First-principles data

Task: estimate the LAK ΔSCF on r²SCAN geometries result for the nearest metal to an H on metal at interstitial H (charge -1) in In-Ga-Zn oxide (amorphous, 2:1:3 metal atomic ratio) (remark: not checked against measurements; a learned potential made the glass; some sites aren't minima in HSE06; most sites probably have a lower form).
Answer: dispersion (1 s.d.) of zinc 2p core-level shifts among the 4 such sites occupied by zinc 0.48 eV

Q: What does LAK ΔSCF on r²SCAN geometries give for a metal with a share of the trapped electrons at interstitial H (charge -1; with two electrons trapped on metals) in amorphous InGaZnO4 cooled from the melt at 270 K/ps (remark: not checked against measurements; a learned potential made the glass; most sites may ionize in a larger cell; some sites include a lasting rearrangement of the glass; most sites are probably less stable than at charge +1)?
A: The dispersion (1 s.d.) of zinc 2p core-level shifts among the 7 such sites occupied by zinc is 0.40 eV.

Task: estimate the HSE06 ΔSCF on r²SCAN geometries result for the metal atom (of those within 4 Å) whose 1s level changes most at interstitial H (charge +1) in In-Ga-Zn oxide (amorphous, 2:1:1 metal atomic ratio) (remark: not checked against measurements; a learned potential made the glass; some sites aren't minima in HSE06; some sites include a lasting rearrangement of the glass).
Answer: dispersion (1 s.d.) of zinc 2p core-level shifts among the 6 such sites occupied by zinc 0.23 eV

Q: What does r²SCAN ΔSCF give for the nearest metal to an H on metal at interstitial H (charge -1) in amorphous indium zinc oxide with an atomic In:Zn ratio of 1:2 (remark: not checked against measurements; a learned potential made the glass; some sites may ionize in a larger cell; some sites aren't minima in HSE06; some sites include a lasting rearrangement of the glass; most sites probably have a lower form)?
A: The dispersion (1 s.d.) of zinc 2p core-level shifts among the 7 such sites occupied by zinc is 0.24 eV.

Task: estimate the LAK ΔSCF on r²SCAN geometries result for the nearest metal to an H on metal at interstitial H (charge -1) in amorphous In-Zn oxide (In:Zn = 2:1) (remark: not checked against measurements; a learned potential made the glass; most sites probably have a lower form).
Answer: dispersion (1 s.d.) of zinc 2p core-level shifts among the 4 such sites occupied by zinc 0.23 eV

Q: What does HSE06 ΔSCF on r²SCAN geometries give for the nearest metal to an H on metal at an O vacancy holding two H (charge +2) in amorphous indium zinc oxide with an atomic In:Zn ratio of 1:3 (remark: not checked against measurements; a learned potential made the glass)?
A: The dispersion (1 s.d.) of zinc 2p core-level shifts among the 4 such sites occupied by zinc is 0.30 eV.

Task: estimate the HSE06 ΔSCF on r²SCAN geometries result for the metal atom (of those within 4 Å) whose 1s level changes most at an O vacancy (charge +2) in amorphous In-Ga-Zn oxide (In:Ga:Zn = 5:1:6) (remark: not checked against measurements; a learned potential made the glass; some sites include a lasting rearrangement of the glass).
Answer: dispersion (1 s.d.) of zinc 2p core-level shifts among the 8 such sites occupied by zinc 0.41 eV

Q: What does LAK ΔSCF on r²SCAN geometries give for the metal atom (of those within 4 Å) whose 1s level changes most at an O vacancy (charge +2) in amorphous indium zinc oxide with an atomic In:Zn ratio of 1:1 (remark: not checked against measurements; a learned potential made the glass; some sites include a lasting rearrangement of the glass)?
A: The dispersion (1 s.d.) of zinc 2p core-level shifts among the 9 such sites occupied by zinc is 0.32 eV.

Task: estimate the HSE06 ΔSCF on r²SCAN geometries result for a metal with a share of the trapped electrons at interstitial H (charge -1; with two electrons trapped on metals) in In-Ga-Zn oxide (amorphous, 1:1:4 metal atomic ratio) (remark: not checked against measurements; a learned potential made the glass; most sites may ionize in a larger cell; some sites include a lasting rearrangement of the glass; most sites are probably less stable than at charge +1).
Answer: dispersion (1 s.d.) of zinc 2p core-level shifts among the 9 such sites occupied by zinc 0.27 eV

Q: What does LAK ΔSCF on r²SCAN geometries give for a metal with a share of the trapped electrons at an O vacancy holding one H (charge -1; with two electrons trapped on metals) in In-Ga-Zn oxide (amorphous, 1:3:2 metal atomic ratio) (remark: not checked against measurements; a learned potential made the glass; most sites may ionize in a larger cell; some sites include a lasting rearrangement of the glass; most sites are probably less stable than at charge +1)?
A: The dispersion (1 s.d.) of zinc 2p core-level shifts among the 5 such sites occupied by zinc is 0.51 eV.

Task: estimate the r²SCAN ΔSCF result for the metal atom (of those within 4 Å) whose 1s level changes most at an O vacancy (charge +2) in amorphous gallium zinc oxide with an atomic Ga:Zn ratio of 2:1 (remark: not checked against measurements; a learned potential made the glass; some sites include a lasting rearrangement of the glass).
Answer: dispersion (1 s.d.) of zinc 2p core-level shifts among the 4 such sites occupied by zinc 0.46 eV

Q: What does r²SCAN ΔSCF give for the nearest metal to an H on metal at interstitial H (charge -1) in amorphous Ga-Zn oxide (Ga:Zn = 1:2) (remark: not checked against measurements; a learned potential made the glass; some sites include a lasting rearrangement of the glass; most sites probably have a lower form)?
A: The dispersion (1 s.d.) of zinc 2p core-level shifts among the 6 such sites occupied by zinc is 0.35 eV.